Calculated properties

DFT-HSE06 gives marcasite-type OsP2 (uniaxially strained by -2% along [100]) a calculated min. direct gap of 1.886 eV. PBE0@PBE gives GeSi2O6 (C222) (-1% uniaxial strain along [001]) a calculated min. direct gap of 7.047 eV.